Simulation summary

Compound & Space group & Case & Functional & Remark & Result \\
\hline
Ti$_{2}$WRh & - & (110) thin film, about 9 Å thick, with Cr for the outermost Ti & DFT-PBEsol & - & electronic density of states near the Fermi level (within about 0.2 eV) 0.993 states/eV per atom; spin polarization around the Fermi energy 5.73 %; largest atomic spin magnetic moment 1.420 μB \\
CaAg$_{2}$GeF$_{8}$ & Cmmm & (010) facet, 7.6 Å film & DFT-r2SCAN & - & EA 3.99 eV \\
VRuIrGa & F-43m & (110) surface, 8.5 Å film & BEEF-vdW & - & WF 4.79 eV \\
TlSe-type InGaTe2 & I4/mcm & Se substituting for Ga, 1 in 8 & MS0 & doubtful: it includes the strain energy of another functional's geometry & substitutional energy 2.16 eV \\
V$_{3}$Ru$_{2}$Ga$_{2}$ & R-3m & (10-11) facet, 3.6 Å film & DFT-PBEsol & - & electronic density of states near the Fermi level (within about 0.2 eV) 1.270 states/eV per atom \\
AgInSe$_{2}$ & R-3m & - & optB88-vdW & - & electronic density of states near the Fermi level (within about 0.4 eV) 0.351 states/eV per atom \\
AgCoF4 & P2/m & Zn substituting for Co, 1 in 4 & DFT-HSE06 & doubtful: it includes the strain energy of another functional's geometry & substitutional energy 1.44 eV \\
Mg$_{2}$LaPt & Cmcm & (010) facet, 15.5 Å film & DFT-r2SCAN & - & calculated bandgap 0.00 eV \\
KTiPSe5 & P-1 & neutral P-on-Se antisite (site 4 of 4), 32-atom cell & DFT-HSE06 & - & calculated largest energy gap near the Fermi level 1.323 eV; calculated highest occupied to lowest unoccupied eigenvalue gap 1.323 eV; net spin magnetization integrated over the cell 1 μB; largest atomic spin magnetic moment 0.344 μB \\
SrAu$_{2}$SiSe$_{4}$ & I222 & (100) facet, 9.8 Å film & DFT-HSE06 & - & calculated bandgap 2.58 eV \\
PtAl$_{4}$Si & R-3m & neutral Si self-interstitial ($\mathrm{Si_{i}}$), 24-atom cell, from the pure elements & DFT-r2SCAN & doubtful & formation energy E$_{f}$ 1.85 eV \\
Hf$_{2}$Ta$_{5}$MoC$_{6}$ & P1 & neutral Ta vacancy (VTa) (site 4 of 5), 28-atom cell, from the pure elements & DFT-r2SCAN & - & formation energy E$_{f}$ 5.13 eV \\